Calculated properties

- CdHg3Se4 (No. 215): HSE06 (remark: doubtful: it includes the strain energy of another functional's geometry) mixing enthalpy with respect to F-43m CdSe and F-43m HgSe 7.885 meV per atom